First-principles data

[rev-vdW-DF2] lead cadmium selenide PbCdSe2 [P6_3mc], (10-10) slab, 3.7 Å film: ionization potential = 5.3 eV
[HSE06] Mg3La4Co2 intermetallic [P2/m], (110) slab, 13.2 Å film: work function = 2.8 eV